Calculated properties

With an optimally tuned hybrid (PBE-based), we obtain for TlAuS2 (thallium gold sulfide) (space group No. 14) a tuned short-range Fock exchange fraction α of 20.4 % and a Wannier spread Ω of the orbital used for tuning of 2.49 Å².
With DD-RSH-CAM with spin-orbit coupling, we obtain for K2Ga2GeAs4 (space group No. 72) a calculated band-gap energy of 1.41 eV.
Calculations on LiVF6 (lithium vanadium fluoride) (space group No. 12) with r²SCAN yield an enthalpy of formation of -3.04 eV/atom.
Calculations on ScVCo2Sb2 (scandium vanadium cobalt antimonide) (space group No. 122) with GGA-PBE yield a calculated density of 7.28 g cm⁻³, a signed distance to the hull of all other phases (positive above) of -86 meV per atom and a cohesive energy per atom of 4.68 eV/atom.